Simulation summary

Q: What does DFT (PBE) give for ScLiRb2F6 [Fm-3m, #225]?
A: The magnetization M is 0.00 μB per atom.

Task: estimate the r2SCAN meta-GGA result for Lu2AsH3 [P-3m1, #164].
Answer: magnetization M 0.00 μB per atom

Task: estimate the r2SCAN+rVV10 result for CuMg [Pm-3m, #221].
Answer: magnetization M 0.00 μB per atom

Task: estimate the r2SCAN+D4 result for P4S6I2 [P1].
Answer: magnetization M 0.00 μB per atom